r²SCAN+rVV10 gives CuMoTeO6 in P2_12_12 a hole effective mass along the b axis of 2.5 m_0, a hole effective mass along the a axis of 7.0 m_0 and an effective mass of holes in the c direction of 30 m_0.
r²SCAN+rVV10 gives C8H11N4NaO8 in P-1 a hole effective mass along the a axis of 7.3 m_0.
r2SCAN gives CaPtTeO6 in P312 a mh* (ab plane) of 4.2 m_0 and an effective mass of holes in the c direction of 3.2 m_0.
r²SCAN+rVV10 predicts that CsRb2ZnCl5 in I4/mcm has a mh* (ab plane) of 32 m_0 and an effective mass of holes in the c direction of 1.2 m_0.
r2SCAN gives LiPbF3 in R3c a mh* (ab plane) of 2.1 m_0 and an effective mass of holes in the c direction of 1.8 m_0.
r²SCAN+rVV10 gives RbKIn2Cl4 in P2/m a hole effective mass along the a axis of 4.0 m_0, a hole effective mass along the b axis of 4.2 m_0 and an effective mass of holes along c* of 6.5 m_0.
r2SCAN predicts that Li6NI2Br in I4/m has a mh* (ab plane) of 7.3 m_0 and an effective mass of holes in the c direction of 8.7 m_0.
r²SCAN+rVV10 gives Li3YTe3 in R-3 a mh* (ab plane) of 1.3 m_0 and an effective mass of holes in the c direction of 0.24 m_0.
r²SCAN+rVV10 gives CuInSb2Se5 in Cmc21 a hole effective mass along the a axis of 0.31 m_0 and an effective mass of holes in the c direction of 1.4 m_0.
r2SCAN predicts that Ra2NdCu2NbO8 in P4/mmm has a mh* (ab plane) of 0.41 m_0.
r2SCAN predicts that KCrO3Cl in P21/c has an effective mass of holes in the c direction of 3.8 m_0 and a hole effective mass along the b axis of 25 m_0.
r2SCAN predicts that Ra3CaTa2O9 in P-3m1 has a mh* (ab plane) of 2.6 m_0 and an effective mass of holes in the c direction of 3.2 m_0.
r2SCAN gives Cs2LiNd(BO3)2 in Pbcm a hole effective mass along the a axis of 3.0 m_0, a hole effective mass along the b axis of 6.6 m_0 and an effective mass of holes in the c direction of 12 m_0.
r2SCAN predicts that henmilite Ca2Cu[B(OH)4]2(OH)4 in P-1 has a hole mass 20° off the a-axis of 4.2 m_0 and a hole effective mass at 5° from [10−1] of 9.3 m_0.
r2SCAN gives SmPS in Pnma a hole effective mass along the a axis of 1.6 m_0, an effective mass of holes in the c direction of 2.0 m_0 and a hole effective mass along the b axis of 2.4 m_0.
r2SCAN predicts that Na6ZrO5 in I4mm has a mh* (ab plane) of 3.1 m_0 and an effective mass of holes in the c direction of 9.3 m_0.